DFT results

B2GP-PLYP-D3(BJ)//ωB97X-D3(BJ) gives gaseous Cu(acac)2 (name: bis(acetylacetonato)copper) (remark: not checked against measurements) an IP_vert of 8.35 eV, an EA_vert of 0.96 eV, an AEA of 1.77 eV and an anion vertical electron detachment energy (VEDE) of 3.02 eV. PBEsol on r²SCAN+rVV10 geometries predicts that a free-standing (001) film of 6 cation layers cut from polar orthorhombic (Pca21) HfO2 (polar axis c, with 2 NH3 taken up on each face per 26 Å² cell, faces named by its polarization as cut) (remark: not checked against measurements; the film left that phase as it relaxed, and what it became depends on the search) has a surface excess energy per unit area relative to the parent crystal and gaseous NH3 at 0 K, averaged over both sides of 0.344 J/m2 and a formation energy relative to monoclinic P21/c bulk and gas-phase NH3 at 0 K of 153.7 meV per cation. HSE06 on r²SCAN geometries predicts that Si-site In at a perfect (undissociated) screw dislocation in Si [Fd-3m, #227] (Burgers vector 1/2⟨110⟩, line along ⟨110⟩, core structure: glide set, reconstructed with a double period, one defect per 15.4 Å of line) (remark: not checked against measurements) has a ground-state charge of the core-segregated defect with EF at the middle of the band gap of -1 e, an equilibrium charge state q in the bulk for EF = E_VBM + Eg/2 of -1 e, an ε(0/-1) − E_VBM,bulk at the core of 0.41 eV and a charge transition level ε(0/-1) in the bulk, relative to the VBM of 0.13 eV. rev-vdW-DF2 gives the reaction 3 Ir(acac)(CO)2(g) + 5 SiH4(g) → Ir3Si5(s) + 3 CH3C(O)CHCCH2(g) + 3/2 CO2(g) + 9/2 CO(g) + 10 H2(g) + 3/2 H2O(g) (acac: acetylacetonate) (remark: this method missed its lab check, putting depositions too far uphill) a ΔEel for the reaction of 2.16 eV, a ΔrG at 200 °C, pi = 1 bar for every gas of -6.66 eV, a ΔrG at 300 °C, pi = 1 bar for every gas of -8.30 eV and a ΔrG at 400 °C, pi = 1 bar for every gas of -9.96 eV. LAK on r²SCAN geometries gives In-site-doped In2O3 (Ia-3) with [Zr]/([Zr] + [In]) = 3.12% (9.5×10²⁰ cm⁻³) (neutral dopant in a periodic supercell, site coordinated by 6 O, undoped r2SCAN lattice parameters, site symmetry 2, without SOC) (remark: not checked against measurements; another form is close in energy, and other methods may prefer it) a change in VBM energy due to doping, with the host atom cores as reference of -0.051 eV, a spectral weight retained by the valence band edge of 94 %, a proportion of the VBM wavefunction residing on Zr of 0.1 %, a change in CBM energy due to doping, with the host atom cores as reference of 0.055 eV, a spectral weight retained by the conduction band edge of 98 % and a CBM weight on Zr of 0.5 %. rev-vdW-DF2 predicts that Si(nPr)Cl3 adsorbed on TiN(111), with a full layer of O in the places of the next N (molecular adsorption, coverage 1.08 nm⁻²) (remark: not checked against measurements; an idealized termination) has an energy of adsorption, negative when adsorption is favorable of -0.51 eV. scalar-relativistic ωB97M-V gives an isolated pair of neutral O and Si atoms (lowest electronic state found, classical scattering by the repulsive part of the potential, by centre-of-mass energy) (remark: not checked against measurements) a MTCS at 100 eV of 2.03 Å², a MTCS at 300 eV of 1.06 Å², a MTCS at 1000 eV of 0.443 Å² and a MTCS at 3000 eV of 0.174 Å². r²SCAN+rVV10 gives monoclinic HfO2 (P21/c) alloyed with Al and Ta at 6.25% and 6.25% of the metal sites, respectively (fully relaxed, single Hf28Al2Ta2O64 SQS) (remark: not checked against measurements) a VRH bulk modulus of 207 GPa and a G_VRH of 98 GPa. PBEsol on r²SCAN+rVV10 geometries predicts that a free-standing fluorite (Fm-3m) CeO2(100) slab with 6 cation layers (after adsorption of 4 H2O per 29 Å² on each of the two surfaces) (remark: not checked against measurements) has an energy relative to the bulk cubic (fluorite, Fm-3m) phase and free H2O at 0 K of -251.4 meV per cation. r²SCAN on r²SCAN+rVV10 geometries gives reacted Ti(NMe2)4 (turned into C8H25N4Ti (with H from the slab, with no bond to the surface)) on Ru(0001) with one fcc-bound H atom per top-layer Ru atom (coverage 0.99 × 10¹⁴ cm⁻²) (remark: other products may be lower) a work function of the adsorbate-covered surface of 2.29 eV. ωB97M-V//ωB97X-D3(BJ) predicts that the gas-phase abstraction Ru(EtCp)(dmpd) + CH3 → Ru(cyclo[C(CH2CH2)CHCHCHCH])(dmpd) + CH4 (dmpd: 2,4-dimethylpentadienyl) has an Eckart tunnelling factor κ at 100 °C for the highest TS of 7.7, an Eckart tunnelling factor κ at 200 °C for the highest TS of 3.7, an Eckart tunnelling factor κ at 300 °C for the highest TS of 2.5 and an Eckart tunnelling factor κ at 400 °C for the highest TS of 2. LAK on r²SCAN geometries predicts that an O atom (bonded to 2 In and 1 Ga at 1.85 to 2.15 Å) in a-In–Ga–Zn–O with cation ratio In:Ga:Zn = 2:1:1 (defect-free quenched configuration #1) (remark: such values missed their lab check; a learned potential made the glass) has a ¹⁷O quadrupolar coupling constant C_Q of 4.06 MHz.